{"formula": "amorphous phase of InGaZnO4 (270 K/ps quench)", "case": "In atom (bonded to 5 O at 2.08 to 2.18 Å), defect-free, quenched sample 4", "xc": "HSE06 on r²SCAN geometries", "remark": "such values missed their lab check, which had only other elements; a learned potential made the glass", "¹¹⁵In C_Q [MHz]": 238}